crystal; symmetry; system; theory; remark; result
TaPdGe; P-6m2; -; r2SCAN; -; ρ(300 K) 62.3 μΩ cm
Cu2CdSiSTe3; Cm; -; LDA; -; hole effective mass (harmonic mean over directions) 0.176 mₑ
HfSnS4; P-3m1; (0001) in-plane biaxial strain of +1.5%, no out-of-plane cell relaxation; r²SCAN+D3(BJ); -; "energy relative to the unstrained structure 5.234 meV/atom; mean in-plane stress σ_∥ (positive = tensile) 2.519 GPa"
Ti4ZrMo3C4; R3m; -; r2SCAN; -; DOS within ~0.4 eV of E_F 0.801 states/eV per atom
Cd3Zn3SeTe5; P3m1; +3% [0001] uniaxial strain; PBEsol; -; average volume per atom 30.4 Å³ per atom
SnPbYI7; Cm; -; r2SCAN; -; "orientationally averaged electronic relative permittivity ε_r,∞ 5.468; long-wavelength index of refraction (isotropic average) 2.338"
SrCaPd2Zn; Imm2; -; r2SCAN; -; formation energy per atom -0.65 eV/atom
Cd2Mg2S3Se; Pmm2; -; mBJ; -; theoretical min. direct gap 3.085 eV
SrInGa; P3m1; -; r2SCAN; doubtful: it relaxed to a cell whose proportions differ from the given one's by over 8%; formation energy per atom -0.55 eV/atom
CoPd5; P-62m; (10-10) in-plane biaxial strain of +1.5%; PET-OMat-S (machine-learned potential); -; "energy relative to the unstrained structure 4.677 meV/atom; mean in-plane stress σ_∥ (positive = tensile) 3.454 GPa"
Hf5Ga2C3; R-3m; -; PET-OMAD-S (machine-learned potential); -; bulk modulus B 144 GPa
CaBiO2Cl; Cmcm; -; r2SCAN; -; electron effective mass m* 0.72 mₑ